{"formula": "Ru(0001) with 1.0 Cl per nm² on its terrace", "case": "etch step *RuO + *Cl → RuOCl(g) (the Ru is an adatom, and takes Cl from the terrace), 1.01 nm² cell", "xc": "RPBE//r²SCAN+rVV10", "remark": "not checked against measurements; a structure isn't fully relaxed", "E_rxn to the adsorbed product (lowest-energy configuration found) [eV]": -0.24}
{"formula": "dissociation of adsorbed MoOF into adsorbed MoF and O on O-precovered Mo(110) (6.2 O atoms per nm²)", "case": "in-plane cell area 1.12 nm²", "xc": "rev-vdW-DF2", "remark": "this method missed its lab check on clean surfaces' barriers; the layer rearranges into a higher form than its reference, and a lower one may exist", "activation energy (E_a) relative to the adsorbed reactant state [eV]": 0.69, "E_TS(covered) − E_TS(clean), both relative to the gas phase [eV]": 0.83}
{"formula": "low-density amorphous InGaZnO4 (5.53 g/cm³)", "case": "O atom (bonded to 1 In, 1 Ga and 1 Zn; 2.69 Å from the defect) at an O vacancy (charge 0; the missing O was bonded to 2 In and 1 Ga; nearest metals Ga at 1.8 Å, In at 1.8 Å, In at 2.7 Å, Ga at 2.9 Å and Zn at 3.3 Å)", "xc": "HSE06 on r²SCAN geometries", "remark": "such values missed their lab check; a learned potential made the glass", "¹⁷O quadrupole coupling constant (C_Q) [MHz]": -2.77}
{"formula": "Se_S substitutional impurity in unsupported Janus monolayer MoSSe with 2H structure", "xc": "r²SCAN+rVV10", "thermodynamically stable charge state with the Fermi level at mid-gap [e]": 0.00}
{"formula": "amorphous SiO2 with 4.1 OH per nm²", "case": "band of the antisymmetric Si-O stretch of O bonded to two Si (the higher in wavenumber of 2 such; one mode per cell) at the reacting site after the step O-H* + O-SiMe2(NMe2)* → (O)2SiMe2* + HNMe2 (earlier: SiMe2(NMe2)2 binds at O-H and loses NMe2 as HNMe2), 1.5 nm² cell", "xc": "rev-vdW-DF2", "remark": "one small patch, and a learned potential made the glass; the product may have lower forms", "average length of the bonds undergoing the stretching vibration [Å]": 1.648}
{"formula": "N adatom on Rh(111) precovered with 9.9 O atoms per nm²", "case": "in-plane cell area 1.01 nm²", "xc": "rev-vdW-DF2", "remark": "this method missed its lab check on clean surfaces; the layer rearranges into a higher form than its reference, and a lower one may exist; the search may have missed a lower arrangement of the layer", "formation energy referenced to gas-phase NH3 and H2 [eV]": 1.98, "ΔE_ads relative to the clean surface (positive = weaker adsorption) [eV]": 1.63}
{"formula": "the gas-phase dissociation SiMe3(NC4H8) → SiMe3 + NC4H8", "case": "ligand: pyrrolidino", "xc": "B2GP-PLYP-D3(BJ)//ωB97X-D3(BJ)", "remark": "not checked against measurements", "bond dissociation energy (BDE) at 0 K [eV]": 4.05}
{"formula": "a-Ta2O5 with a surface OH coverage of 4.7 per nm²", "case": "(cyclopentadienyl)tris(dimethylamido)hafnium adsorbed, A = 1.27 nm² per cell", "xc": "r²SCAN+rVV10", "remark": "one patch of a glass that a learned potential made; the slab has a lower form", "shortest distance from the molecule's N to the surface's Ta [Å]": 2.14, "shortest distance from the molecule's Hf to the surface's O [Å]": 2.20, "largest relative Hf–N bond length change (elongation) in the adsorbed molecule [%]": 14, "Q_Bader(adsorbate) [e]": 0.21}